Simulation summary

Mg2NF in I41/amd, (001) surface, 7.5 Å film by MS-B86bl -> ionization energy 3.8 eV
(100)-oriented In6 P1 Sb5 surface in C2, 13.6-Å-thick slab by MS-PBEl -> ionization energy 4.6 eV
Pt2 Se8 Sn1 Ti1 in Cm, 2D form, 2-layer-thick film by optB88-vdW -> ionization energy 5.6 eV
Sn2ZnO3 in Pmn21, sheet, 2 layers by r2SCAN+D3(BJ) -> ionization energy 5.1 eV
(010)-oriented monoclinic europium diiodide surface, 8.1-Å-thick slab by DFT-PBEsol -> ionization energy 2.9 eV
(11-20)-oriented Bi1 Ge1 Li1 Te3 surface in P3m1, 6.4-Å-thick slab by vdW-DF3-opt2 -> ionization energy 5.0 eV
(100)-oriented Li2 Se4 Sn1 Sr1 surface in I-42m, 3.5-Å-thick slab by TASK -> ionization energy 6.2 eV
(100)-oriented Pt1 Si2 Zr2 surface in P4/mbm, 6.3-Å-thick slab by v2-sregTM -> ionization energy 3.9 eV
Al2O3 (aluminum oxide) in C2/c, (010) facet, 8.6-Å-thick slab by HSEsol -> ionization energy 8.3 eV
(110)-oriented Br5 In2 K3 surface in I4/mmm, 13.0-Å-thick slab by HSEsol -> ionization energy 5.2 eV
ZrS2Br2 in P-1, sheet, 1 layer by r2SCAN+D3(BJ)-ATM -> ionization energy 6.4 eV
(110)-oriented Cu2 S2 Se1 Sn1 surface in Cmc21, 17.3-Å-thick slab by DFT-HSE06 -> ionization energy 5.4 eV
(100)-oriented Bi1 Li1 Sr1 surface in Pnma, 16.2-Å-thick slab by DFT-r2SCAN -> ionization energy 3.8 eV
Rb2PdH4 in I4/mmm, (100) surface, 12.0 Å film by SOGGA -> ionization energy 4.5 eV
(010)-oriented Ba2 C1 I2 N2 surface in C2/m, 7.1-Å-thick slab by DFT-HSE06 -> ionization energy 5.6 eV
(11-20)-oriented ordered Sn0.2Ge0.8Se0.4Te0.6 surface in R3m, 4.1-Å-thick slab by DFT-r2SCAN -> ionization energy 4.9 eV